Within DD-RSH-CAM, H on As's site in InAl3As4 (space group P-43m) (an ordered alloy) is found to have a shortest H–Al bond length, q = -2 of 1.59 Å and a magnitude of the H displacement from its lattice site for defect charge -2 of 1.12 Å.

Within harmonic transition-state theory on optB88-vdW//rev-vdW-DF2, the surface reaction Al(CH3CH(CH2)CH3)3* -> Al(CH3CH(CH2)CH3)2* + CH3CH(CH2)CH3* on Al3Sc(111) terminated by both Al and Sc, precovered with 6.9 Cl per nm² (simulation cell of 2.03 nm² in the surface plane) (remark: the same calculation in rev-vdW-DF2 missed its lab check on clean surfaces' barriers; the layer rearranges into a higher form than its reference, and a lower one may exist; may be too fast, as any rise to the separated fragments isn't counted) is found to have a log10(kf/s⁻¹) at 200 °C of 3.7, a log10(kf/s⁻¹) at 300 °C of 5.3 and a log10(kf/s⁻¹) at 400 °C of 6.4.